Computed values

[r2SCAN+rVV10] (0 0 1) RaAg2GeS4 surface (I222): surface energy = 0.48 J/m²
[r2SCAN] BaZrTeO6 (P-31c): lattice thermal conductivity in its best direction at 300 K by the Boltzmann equation in r2SCAN = 4.51 W/(m K)